Calculated properties

At the r²SCAN+rVV10 with HSE06 band edges level, hexagonal CaAgP (10-10) with a TaN (10-10) [P-6m2] overlayer (remark: this method failed a lab check: a barrier's change between two metals on one substrate) shows an n-type barrier height of 0.255 eV and a p-type barrier height of -0.113 eV.
According to r²SCAN+rVV10 with HSE06 band edges, Nb (110) on top of LaScO3 (001) has an n-type barrier height of 1.81 eV.
At the r²SCAN+rVV10 with HSE06 band edges level, P21/m Nb2Se3(10-1) on R-3m NaErS2(0001) (remark: this method failed a lab check: a barrier's change between two metals on one substrate; 4f levels left out) shows an n-type barrier height of 2.84 eV and a p-type barrier height of 0.296 eV.
At the r²SCAN+rVV10 with HSE06 band edges level, rhombohedral GaBO3 (10-14) with a cubic Ir (111) overlayer (remark: this method failed a lab check: a barrier's change between two metals on one substrate) shows an n-type barrier height of 2.39 eV and a p-type barrier height of 3.92 eV.
According to r²SCAN+rVV10 with HSE06 band edges, orthorhombic InGaN2 (100) [wurtzite (11-20)] with a cubic Pd (110) overlayer (remark: this method failed a lab check: a barrier's change between two metals on one substrate) has an n-type barrier height of 0.459 eV and a p-type barrier height of 1.14 eV.
According to r²SCAN+rVV10 with HSE06 band edges, rhombohedral KNdS2 (10-14) with a monoclinic MoO2 (10-1) overlayer (remark: this method failed a lab check: a barrier's change between two metals on one substrate; 4f levels left out) has an n-type barrier height of 2.19 eV and a p-type barrier height of 0.887 eV.
At the r²SCAN+rVV10 with HSE06 band edges level, cubic PbF2 (110) with a cubic Cs (110) overlayer (remark: this method failed a lab check: a barrier's change between two metals on one substrate) shows an n-type barrier height of 0.809 eV and a p-type barrier height of 4.62 eV.
At the r²SCAN+rVV10 with HSE06 band edges level, Im-3m Ta(110) on I23 Bi12SiO20(110) (remark: this method failed a lab check: a barrier's change between two metals on one substrate) shows an n-type barrier height of 1.56 eV and a p-type barrier height of 1.81 eV.
At the r²SCAN+rVV10 with HSE06 band edges level, Im-3m W(110) on R-3m B6P(10-11), fit 2 (remark: this method failed a lab check: a barrier's change between two metals on one substrate) shows an n-type barrier height of 1.25 eV and a p-type barrier height of 1.96 eV.
According to r²SCAN with HSE06 band edges, W on Ge(001) has an n-type barrier height of 0.660 eV and a p-type barrier height of -0.00712 eV. In experiments on W on Ge, the Schottky barrier for electrons is 0.48 eV (300 K, n-type; average where reported values spread).
At the r²SCAN+rVV10 with HSE06 band edges level, HfS2 monolayer supported on Co (10-10) (remark: this method failed a lab check: a barrier's change between two contacts, against spectra) shows an n-type barrier height of 0.377 eV and a p-type barrier height of 1.68 eV.
At the r²SCAN with hybrid band edges level, the amorphous Al0.5Sn0.5O1.5N0.17/GaN interface (remark: a learned potential made the glass; this method failed a lab check: barrier for electrons) shows a ΔE_c (Al0.5Sn0.5O1.5N0.17 minus GaN) of 0.0510 eV.
According to r²SCAN+rVV10 with HSE06 band edges, cubic LaAlO3 (110) with a tetragonal TiAl (110) overlayer (remark: this method failed a lab check: a barrier's change between two metals on one substrate) has an n-type barrier height of 0.951 eV and a p-type barrier height of 3.92 eV.
According to r²SCAN+rVV10 with HSE06 band edges, tetragonal CdSiAs2 (101) with a cubic NdSe (100) overlayer (remark: this method failed a lab check: a barrier's change between two metals on one substrate; 4f levels left out) has an n-type barrier height of 0.815 eV and a p-type barrier height of 0.639 eV.
According to r²SCAN with hybrid band edges, the amorphous Al0.6Hf0.4O1.7/4H-SiC interface (remark: a learned potential made the glass; this method failed a lab check: barrier for electrons) has a ΔE_c (Al0.6Hf0.4O1.7 minus 4H-SiC) of 0.945 eV.
According to r²SCAN+rVV10 with HSE06 band edges, rhombohedral Ag3AsS3 (11-20) with a cubic Cu (111) overlayer (remark: this method failed a lab check: a barrier's change between two metals on one substrate) has an n-type barrier height of 0.860 eV and a p-type barrier height of 0.917 eV.